r2SCAN run on silicon [P6₃/mmc], hexagonal-diamond structure, in tension along [2-1-10], other stresses relaxed finished: true stress at 1% tensile strain = 1.79 GPa, true stress at 2.5% tensile strain = 4.34 GPa, true stress at 5% tensile strain = 8.23 GPa, true stress at 7.5% tensile strain = 11.6 GPa, true stress at 10% tensile strain = 14.4 GPa, true stress at 12.5% tensile strain = 16.7 GPa
LC-ωPBE-D3(BJ)/SMD//B3LYP-D4 run on the aqueous cleavage of the Zn-O bond of Zn(OH)(H2O)2-OIn(OH)2(H2O) (a cluster model of an oxide of In, Ga, Zn or Sn, such as IGZO or ITO) by HF2⁻, 3 further explicit waters, etchant at 1 mol/L, a path on which the metal first binds the new group (remark: this method missed its lab check; the change with temperature is unreliable; the metal has fewer neighbors than in many solids, so may react far more easily than its film; the metal may hold too few waters; ωB97M-V's barriers on metals are below measured ones; forms with a further bridge, which can be much lower, were left out) finished: decadic logarithm of the Eyring–Polanyi rate per bond in s⁻¹ at 80 °C with etchant at 1 mol dm⁻³ = 8.1
harmonic transition-state theory on RPBE//rev-vdW-DF2 run on Si₂H₆* dissociation into SiH₃SiH₂* and H* on the Si-terminated (112) surface of tetragonal MoSi₂ with 5.6 preadsorbed I atoms per nm², 1.24 nm² surface supercell (remark: the surface itself rearranges; the layer rearranges into a higher form than its reference, and a lower one may exist; the barrier may be far too high, as the path may not begin at the reactant's lowest pose; the search may have missed a lower arrangement of the layer) finished: common logarithm of the rate constant of the back reaction in s⁻¹ per site, at 300 °C and unit coverages = 4.6
PBEsol run on (Sr, Ta)-codoped t-Hf₀.₅Zr₀.₅O₂ (P42/nmc) with dopants on 3.12% and 6.25% of cation sites, respectively, fully relaxed, single Zr₁₅Hf₁₄Ta₂SrO₆₄ SQS (remark: not checked against measurements; the tetragonal cell is distorted, and is tetragonal only on average) finished: mean electronic dielectric constant = 5.40
HSE06 run on In on the P site near the interface of Al₂O₃ on In-terminated InP(001), 1.1 Å into the InP from interface 2, the lower cation-terminated (001) face of InP against Al2O3, at a site bonded to 4 In (remark: one site in one model; one charge is only metastable; includes a wider rearrangement of the stack; this method missed its lab check) finished: vertical transition level relative to the valence band maximum of InP, q = -1 → -2 = 1.77 eV, structural relaxation energy after vertical charging, q = -1 to q = -2 = 0.23 eV, vertical transition level relative to the valence band maximum of InP, q = -2 → -1 = 1.28 eV, structural relaxation energy after vertical charging, q = -2 to q = -1 = 0.27 eV, mass-weighted structural difference between the equilibrium geometries in charge states -1 and -2 = 3.3 amu^½ Å
PBEsol ΔSCF on r2SCAN+rVV10 geometries run on α-cristobalite SiO2(101) with 4.9 single silanols per nm², Cl atom (bonded to Ga; one of 5 alike) of intact adsorbed Ga2Cl6, coverage 0.61 per nm² (remark: its lab check passed, but had no case like this; partly dissociated, with a bond stretched by over 18%) finished: binding energy E_b of the chlorine 2p3/2 level with respect to the vacuum level of the surface without adsorbates (calibrated to one measured line) = 205.27 eV
PBEsol run on arsenic-substituted GaN in the layered hexagonal structure held planar, with 2.08% of anion sites occupied by As, Ga₄₈N₄₇As supercell, zero stress (remark: not checked against measurements) finished: total energy difference with respect to the wurtzite phase = 468.9 meV per formula unit
PBEsol run on tantalum trialuminide [I4/mmm], Oᵢ-V_{Al} pair, vacancy on the 4d Al site of the D0₂₂ structure (remark: not checked against measurements) finished: relative formation energy of O (most stable site = 0) under extreme Al-rich conditions, at which a native defect forms at no energy cost = 3.40 eV, relative formation energy of O (most stable site = 0) under extreme Ta-rich conditions, at which a native defect forms at no energy cost = 0.76 eV, formation energy relative to the most stable O site, at the midpoint of the chemical potential range = 1.90 eV
r2SCAN run on amorphous InZnO_x (In/Zn = 1/1), Zn atom (bonded to 4 O; 2.25 Å from the defect) at an O vacancy holding two H (charge +2; as one H on metal and a hydroxyl; the missing O was bonded to 2 In and 2 Zn; nearest metals Zn at 1.9 Å, In at 2.1 Å, Zn at 2.6 Å, In at 3.0 Å and In at 3.6 Å) (remark: such values missed their lab check; a learned potential made the glass) finished: ⁶⁷Zn quadrupole coupling C_Q (eQV_zz/h) = 15.2 MHz, electric field gradient asymmetry parameter = 0.83
PBEsol run on zinc sulfide [F-43m], sheared along [11-2] on (111), cell otherwise free to relax finished: Cauchy shear stress τ under 1.4% shear deformation = 0.35 GPa, Cauchy shear stress τ under 3.5% shear deformation = 0.86 GPa, Cauchy shear stress τ under 7% shear deformation = 1.62 GPa, Cauchy shear stress τ under 10.5% shear deformation = 2.28 GPa, Cauchy shear stress τ under 14% shear deformation = 2.84 GPa, Cauchy shear stress τ under 17.5% shear deformation = 3.31 GPa
r2SCAN with half a core hole run on a-InGaZnO (In:Ga:Zn = 1:4:1), O atom (neighbours Ga at 1.87 Å (which has 5 O), Ga at 2.10 Å (5 O), In at 2.18 Å (6 O)), non-defective cell, melt-quench realization 5, spectrum broadened by 1 eV, photon energies calibrated using the experimental ZnO peak (remark: such values missed their lab check; a learned potential made the glass) finished: E_onset (O K-edge, σ = 0.25 Mb) = 531.56 eV, O K-edge XAS centroid (528–548 eV) = 538.36 eV, O K-edge XAS peak position (1st of 3 peaks) = 534.0 eV, position of the 2nd of 3 oxygen K-edge absorption peaks = 536.5 eV, O K-edge absorption peak energy (3rd of 3 peaks) = 539.7 eV
HSE06 run on HfZrO4 [Pc], Ga on Hf's site next to interstitial H, polar orthorhombic phase, Hf and Zr in alternate (001) planes, charge -1, spin 1/2, about C1 symmetry, nucleus: O with 1 Ga at 1.99 Å, 2 Zr at 2.17 to 2.21 Å and 1 Hf at 2.23 Å, 1.99 Å from the atom with the most spin (remark: this charge is never the stable one; the sign means little, as η is near 1) finished: ¹⁷O quadrupolar coupling constant C_Q = -1.42 MHz, asymmetry parameter η = 0.99
binary-encounter-Bethe (BEB) theory on G0W0 levels//ωB97X-D3(BJ) run on gaseous SiCl3(OCH2CF3), name: trichloro(2,2,2-trifluoroethoxy)silane (remark: not checked against measurements) finished: total ionization cross section at an incident electron energy of 15 eV = 1.25 Å², total ionization cross section at an incident electron energy of 20 eV = 5.07 Å², total ionization cross section at an incident electron energy of 30 eV = 11.6 Å², total ionization cross section at an incident electron energy of 50 eV = 18.0 Å², total ionization cross section at an incident electron energy of 70 eV = 19.9 Å², total ionization cross section at an incident electron energy of 100 eV = 20.0 Å²
rev-vdW-DF2//r2SCAN+rVV10 run on bare α-Al2O3(0001), reaction WCl5 → WCl4* + Cl* (dissociative adsorption), 1.37 nm² surface cell (remark: r2SCAN+rVV10 missed its lab check on barriers) finished: E(TS) − E(adsorbed reactants) = 0.24 eV, TS energy relative to isolated reactants = -2.74 eV, reverse barrier = 0.37 eV
DD-RSH-CAM run on MgZn₇Se₈ [F-43m], point defect Ca_{Zn}, ordered-alloy cell, site 4b, Se coordination number 4, mean interatomic distance to these Se atoms 2.47 Å (remark: a charge may not be stable; a further charge may be stable) finished: highest thermodynamically stable charge state = 2 e, lower end of the stable charge-state range = 0.00 e
PW6B95-D3(BJ)//ωB97X-D3(BJ) run on gas-phase protolysis Pt(CH3)3Cp + CH3OH → Pt(CH3O)(CH3)3 + CpH (remark: the same calculation in ωB97M-V missed its lab check on activation energies; the saddle lies below the separated products) finished: enthalpy barrier at 298 K with respect to the free reactants on the singlet potential energy surface = 92.3 kJ/mol
HSE06 ΔSCF on r2SCAN+rVV10 geometries run on hydroxylated monoclinic ZrO2(001), with 7.5 bridging OH per nm², surface Zr atom (bonded to 6 O, and to Cl of the adsorbate; 1.1 Å below the adsorbate-free surface's top heavy atom) beside the adsorbed product of the step O-H* + AlCl3 → O-AlCl2* + HCl, coverage 0.93 per nm² (remark: its lab check passed, but had no case like this; its calibration, in a metal, may not carry over; the product may have lower forms; less sure for a transition metal in a compound) finished: binding energy E_b of the zirconium 3d5/2 level with respect to the vacuum level of the surface without adsorbates (calibrated to one measured line) = 186.66 eV
RPBE//r2SCAN+rVV10 run on bare Ni(111), etch step SF6(g) → 3 F (each on 1 Ni) + SF3 (near the surface, with no covalent bond to it), where the SF3 is held as a cation (SF6 breaking its S-F bond), 0.83 nm² cell (remark: not checked against measurements) finished: forward activation barrier starting from the adsorbed reactant = 0.62 eV, transition state energy with respect to the separated reactants = 0.82 eV, reverse barrier = 1.95 eV, effective activation energy E_a,eff (largest uphill climb from any state to a later one) = 0.82 eV
HSE06 run on O monovacancy next to 2 Al substituted for 2 Hf near the interface of amorphous SiO₂ capped with amorphous HfO₂, 1.2 Å into the a-HfO₂ from interface 1 (remark: one site in one model; a metastable level; the glass itself may hold the carrier; a nearby site is lower; a lower state of another sort isn't counted; includes a wider rearrangement of the stack; this method missed its lab check) finished: (-1/-2) charge transition level above the a-HfO₂ VBM = 4.61 eV
ωB97M-V/C-PCM//B3LYP-D4 run on aqueous H₂SO₅ oxidation of the Ge–H bond in the SiGe model cluster GeH₂(SiH₃)–H, 1 mol dm⁻³ preassociated etchant, 3 further water molecules treated explicitly, oxidation in one elementary step (remark: this method missed its lab check) finished: ΔG of the reactant complex vs. separated reactants (25 °C) = 34.8 kJ/mol, G(product complex) − G(separated reactants) at 25 °C = -360.3 kJ/mol
rev-vdW-DF2 run on CH3CCHCCH2 adsorbed on Al/Cu-terminated η2-CuAl(001) (axes b < c < a) finished: shortest C–Al bond length between adsorbate and surface = 1.99 angstrom, longest C-C bond length in the adsorbate = 1.50 angstrom
HSE06 run on carbon [Fd-3m], Mg_{C}-Cᵢ pair, charge -1, spin 1/2, about Cs symmetry, nucleus: C with 4 C at 1.34 to 1.51 Å, part of the defect, 1.34 Å from the atom with the most spin finished: isotropic ¹³C hyperfine coupling constant = -26.3 MHz, ¹³C anisotropic hyperfine parameter b (A∥ = a + 2b) = -2.01 MHz, atomic spin population (Voronoi partitioning) = 0.001 electrons, s-orbital spin population in the atom's PAW sphere = -0.004 electrons, p-orbital spin population in the atom's PAW sphere = -0.014 electrons
rev-vdW-DF2 run on HCO adsorbed on the Ru(10-15) surface with 1.8 preadsorbed EtCp ligands per nm², 1.69 nm² surface supercell finished: shortest C–Ru bond length between adsorbate and surface = 1.95 angstrom, shortest O–Ru bond length between adsorbate and surface = 2.11 angstrom, C-H bond length of the adsorbed species = 1.13 angstrom, C-O bond length of the adsorbed species = 1.29 angstrom
rev-vdW-DF2//r2SCAN+rVV10 run on hydroxylated β-Ga2O3(010), with 5.8 terminal OH and 5.8 bridging OH per nm², etch step *Ga + *OH + HI(g) → *Ga-I + H2O(g) (HI turning OH into H2O), 1.37 nm² cell (remark: not checked against measurements; a barrierless path may exist; a higher saddle may lie on the way; the saddle covers only a later part of the step; the saddle covers only part of the step) finished: reverse barrier from the adsorbed products = 0.40 eV
CCSD(T)//ωB97X-D3(BJ) run on gas-phase ligand-exchange reaction Al(C₂H₅)Cl₂ + Zn(C₂H₅)₂ → Al(C₂H₅)₂Cl + Zn(C₂H₅)Cl (remark: not checked against measurements) finished: reaction enthalpy ΔH_r (298 K) = 1.0 kJ/mol
TASK run on interstitial hydrogen near the GeO₂/Ge(111) heterointerface, 2.2 Å from interface 1 in a-GeO₂, bonded to 1 O for q = +1 and to 1 O for q = -1 (remark: one site in one model; includes a wider rearrangement of the stack; the H stays a proton, with its electrons on the stack's own atoms; the same calculation in HSE06 missed its lab check) finished: effective electron correlation energy, U_eff, of the defect in charge state 0 = -0.24 eV
PBEsol run on a 2-atom Sn cluster on θ-TaN(0001), with a full layer of NH in the places of the next N, lowest form found, unreacted with the surface (remark: the same calculation in r2SCAN+rVV10 missed its lab check; the program warned about an electronic state; an idealized termination) finished: binding energy per atom relative to free atoms (positive = bound) = 2.39 eV
r2SCAN run on C on N's site with added H near the interface of Al2O3 on GaN(0001), 4.1 Å into the GaN from interface 1, the Ga face, (0001), of GaN against Al2O3 (remark: one site in one model; not checked against measurements) finished: dissociation energy for release of a free H atom, defect charge q = +1 in both initial and final states = 2.66 eV, dissociation energy for release of a free H atom, defect charge q = 0 in both initial and final states = 3.21 eV, E_bind(H) (relative to the isolated atom, ε_F at the VBM of GaN, positive if exothermic) = 3.21 eV, binding energy relative to an isolated H atom with the Fermi level at midgap of GaN (positive = bound) = 2.40 eV, BE w.r.t. free H atom (positive = bound, E_F at GaN CB edge) = 1.22 eV
ωB97M-V/SMD//B3LYP-D4 with 12 explicit outer waters and a learned potential's vibrations run on aqueous conversion of [La(C2H7O7P2)(H2O)7]²⁺ (tricapped trigonal prismatic, singlet, ligand bound by 2 phosphoryl O, protonated at alcohol O and phosphoryl O ×3) to [La(C2H7O7P2)(H2O)8]²⁺ (capped square antiprismatic, singlet, ligand bound by 1 phosphoryl O, protonated at alcohol O and phosphoryl O ×3), balanced by liquid water; ligand, in any protonation state: 1-hydroxyethane-1,1-diphosphonate (remark: not checked against measurements; unsure by about 10 kJ/mol) finished: standard Gibbs energy difference (products − reactants) at 25 °C = 29.0 kJ/mol
r2SCAN-D4/SMD//B3LYP-D4 run on the aqueous oxidation of the Si-Si bond of SiH(SiH3)F-SiH3 (a cluster model of silicon) by H2O2 with NH3, 3 further explicit waters, etchant at 1 mol/L, its parts already together, multistep oxidation (remark: this method missed its lab check; the change with temperature is unreliable) finished: log10 of the Eyring rate constant per bond (s⁻¹) at 80 °C and 1 M preassociated etchant = 6.4
HISS run on cubic yttrium oxide [Ia-3], point defect Hf_{Y}, Y site with O coordination number 6 and average bond distance 2.28 Å, supercell moment 0 μB for charge +1, 1 μB for charge 0, metastable atomic arrangement for charge +1 (remark: such values missed their lab check) finished: E_opt (vertical), electron photoionization to the conduction band from charge 0 = 1.97 eV
r2SCAN+rVV10 run on Mg adatom on free-standing h-BN monolayer containing a four-atom nanopore (one N and its three nearest neighbours) with one H attached to each of its 6 rim atoms, relaxed adsorption geometry finished: d_min(Mg–H) = 3.46 angstrom